DFT results

When the reaction N2H4* → NH2NH* + H* on Mo(110) precovered with 10.7 O per nm² (1.12 nm² cell) is calculated with rev-vdW-DF2 (remark: this method missed its lab check on clean surfaces' barriers; the layer has a lower arrangement that the search missed; the barrier may be too high, as the path starts above the reactants' lowest state), the energy barrier for the surface reaction from the adsorbed initial state is 1.03 eV and the change in transition-state energy from the clean surface, with both energies relative to the gas is 0.22 eV.

When the reaction Ru(CH2CHCHCH2)(PhEt)* → Ru(CH2CHCHCH)(PhEt)* + H* on Ru(0001) precovered with 10.1 H per nm² (1.59 nm² cell, PhEt: ethylbenzene) is calculated with RPBE//rev-vdW-DF2 (remark: the barrier may be far too high, as the path may not begin at the reactant's lowest pose; the search may have missed a lower arrangement of the layer), the energy barrier for the surface reaction from the adsorbed initial state is 1.26 eV, the ETS relative to the gas-phase reactant is 1.28 eV and the change in transition-state energy from the clean surface, with both energies relative to the gas is 0.84 eV.

We ran RPBE//rev-vdW-DF2 on CH₂OH* → HCHO* + H* on the Mo/Si-terminated (110) surface of tetragonal MoSi₂ and found that its energy barrier for the surface reaction from the adsorbed initial state is 0.78 eV.

When the reaction CHNH* → CNH* + H* on Rh(111) is calculated with r2SCAN+rVV10//rev-vdW-DF2 (remark: the same calculation in rev-vdW-DF2 missed its lab check; the slab's lower magnetic state isn't used), the energy barrier for the surface reaction from the adsorbed initial state is 0.77 eV.

When the surface reaction CH₃CO_ads → CH₂CO_ads + H_ads on Ir(111) with 15.5 × 10¹⁴ cm⁻² of preadsorbed Zn (cell cross-section 1.03 nm^2) is calculated with RPBE//rev-vdW-DF2, the energy barrier for the surface reaction from the adsorbed initial state is 1.92 eV, the activation energy of the reverse reaction from the separately adsorbed products is 0.51 eV and the change in transition-state energy from the clean surface, with both energies relative to the gas is 2.15 eV.